Calculated properties

We ran HSE06 on GeSi<sub>3</sub> (space group No. 115) ((001) plane strained biaxially by +1.5%, remaining dimensions unchanged) and found that its theoretical E<sub>gap</sub> is 0.99 eV. When MgCd5Se4Te2 (space group P3m1) is calculated with SCAN0, the theoretical E<sub>gap</sub> is 1.88 eV.